Calculated properties

rhombohedral LiNpSeS (R3m) by r²SCAN -> field gradient Vzz (S) -0.75 ×10²¹ V/m², field gradient's asymmetry (S) 0.21, quadrupole coupling size (S) 1.26 MHz, highest NQR line (S) 0.635 MHz
rhombohedral La2SbTe (R-3m) by r2SCAN+rVV10 -> field gradient Vzz (La) 0.31 ×10²¹ V/m², field gradient's asymmetry (La) 0.00, quadrupole coupling size (La) 1.52 MHz, highest NQR line (La) 0.326 MHz, field gradient Vzz (Sb) 1.51 ×10²¹ V/m², field gradient's asymmetry (Sb) 0.00